Calculated properties

With DD-PBE0 on HSE06 geometries, we obtain for the complex formed by a Mn dopant on a Ga site and a Zn dopant on a Ga site (Mn_Ga–Zn_Ga) in wurtzite gallium(III) nitride (charge 0, spin 3/2, about Cs symmetry, nucleus: Ga with 4 N at 1.93 to 2.00 Å, 3.18 Å from the atom with the most spin) a ⁶⁹Ga nuclear quadrupole coupling eQV_zz/h of 17.3 MHz and a spin-up minus spin-down electron count in the atom's Voronoi cell of 0.005 electrons.